DFT results

Calculations on a Co<sub>2</sub>Si (001)/Au (111) stack with r²SCAN+rVV10 yield an ideal work of separation of 2.95 J m-2, a shortest nearest-neighbour distance across the interface of 2.45 angstrom and a CPD of -0.535 eV.

With r²SCAN+rVV10 with HSE06 band edges, we obtain for an Ag (111)/Te (10-10) Schottky contact (remark: this method failed a lab check: a barrier's change between two metals on one substrate) a barrier height Φ<sub>Bn</sub> of 0.129 eV and a barrier height Φ<sub>Bp</sub> of 0.282 eV.

Calculations on I4/mcm TlInSe2(110) on F-43m BAs(111)A, fit 2 with r²SCAN+rVV10 yield an ideal work of separation of 0.600 J m-2, a shortest nearest-neighbour distance across the interface of 2.04 angstrom and an interface dipole of -1.58 eV.

Calculations on I4/mcm Ta2B(101) on Fm-3m TaN(100), fit 2 with r²SCAN+rVV10 yield an ideal work of separation of 3.29 J m-2, a shortest nearest-neighbour distance across the interface of 2.03 angstrom and a CPD of 0.848 eV.

Calculations on a Mo<sub>5</sub>Si<sub>3</sub> (110)/cubic GeTe (110) stack with r²SCAN+rVV10 (remark: this method failed a lab check: work of separation) yield an ideal work of separation of 2.40 J m-2.

With r²SCAN+rVV10 with HSE06 band edges, we obtain for a MoC (10-10)/ZnGa<sub>2</sub>Te<sub>4</sub> (100) Schottky contact (remark: this method failed a lab check: a barrier's change between two metals on one substrate) a barrier height Φ<sub>Bn</sub> of 1.03 eV and a barrier height Φ<sub>Bp</sub> of 0.511 eV.

With r²SCAN+rVV10, we obtain for the Td-MoTe<sub>2</sub>–1L-MoTe<sub>2</sub> interface a rigid work of separation of 0.336 J m-2, a height of the monolayer above the substrate surface of 3.38 angstrom, a work function Φ of the contact of 4.81 eV and a change in vacuum level upon adsorption of the 2D material of -0.0240 eV.

Calculations on R-3 NaBiO3(0001) on F-43m CdTe(111)B with r²SCAN+rVV10 with HSE06 band edges yield a valence band lineup (film measured from the substrate) of -3.15 eV and a conduction band lineup (film measured from the substrate) of -1.80 eV.

With r²SCAN+rVV10 with HSE06 band edges, we obtain for Pbcn FeAl3Si2(110) on R-3c Al2O3(0001) (remark: this method failed a lab check: a barrier's change between two metals on one substrate) a barrier height Φ<sub>Bn</sub> of 3.67 eV and a barrier height Φ<sub>Bp</sub> of 4.53 eV.

Calculations on a cubic NbN (100)/monoclinic HfZrO<sub>4</sub> (001) [ferroelectric hafnia (100)] stack with r²SCAN+rVV10 yield a shortest nearest-neighbour distance across the interface of 2.09 angstrom and an interface dipole of -1.26 eV.

With r²SCAN+rVV10 with HSE06 band edges, we obtain for I4/mcm CoSn2(110) on P212121 BaSiO3(001) (remark: this method failed a lab check: a barrier's change between two metals on one substrate) a barrier height Φ<sub>Bn</sub> of 2.33 eV and a barrier height Φ<sub>Bp</sub> of 4.13 eV.

Calculations on Pm-3m Ti3AlN(110) on Fd-3m Ca2Nb2O7(110) with r²SCAN+rVV10 (remark: this method failed a lab check: work of separation) yield an ideal work of separation of 2.44 J m-2.